Computed values

aluminium nitride, hafnium-magnesium pair (Hf$_\text{Al}$–Mg$_\text{Al}$), charge -1, spin 1/2, about Cs symmetry, nucleus: Al with 4 N at 1.87 to 1.91 Å, 3.25 Å from the atom with the most spin / r2SCAN on HSE06 geometries (remark: the isotropic part lacks core polarization) / isotropic hyperfine parameter a for ²⁷Al: 40.3 MHz / axial part b of the aluminum-27 hyperfine interaction (A∥ = A$_{iso}$ + 2b): 1.74 MHz